First-principles data

At the PET-MAD-S 1.6 (machine-learned potential) level, Al2CuSbSe2 in #119 shows a bulk modulus of 60 GPa.

According to MACE-MPA-0 (machine-learned potential), CdO2Pb4S12Sr4Zn in #81 has a bulk modulus of 35 GPa.

At the PET-OMAD-S (machine-learned potential) level, HgPb2SSe2 in #107 shows a bulk modulus of 54 GPa.

According to PET-OMAD-S (machine-learned potential), Al3CNb5 in #193 has a bulk modulus of 146 GPa.

According to MEAM (force field), CoMn5 in #38 has a bulk modulus of 148 GPa.

According to PET-MAD-S 1.6 (machine-learned potential), B6Ba in #221 has a bulk modulus of 145 GPa.

At the r2SCAN level, Sr4AuIn3 in Pmm2 shows a bulk modulus of 30 GPa.

According to PET-MAD-S 1.6 (machine-learned potential), Sr4RhAg3 in R-3m has a bulk modulus of 40 GPa.

At the MACE-MPA-0 (machine-learned potential) level, As2Ni5Sn in #71 shows a bulk modulus of 135 GPa.

At the SevenNet-0 (machine-learned potential) level, AsBaHMg in #129 shows a bulk modulus of 41 GPa.

According to MACE-MPA-0 (machine-learned potential), Lu2ZnGe2 in Immm has a bulk modulus of 84 GPa.

At the PET-MAD-S 1.6 (machine-learned potential) level, SnTi6Zn in #123 shows a bulk modulus of 94 GPa.